First-principles data

the interface between erbium and Cd2SeTe(001) was studied in DFT-r2SCAN, where its energy per unit interface area equals -2.79 J/m^2.